DFT results

cubic RbPbI3 / r2SCAN / theoretical band gap: 1.71 eV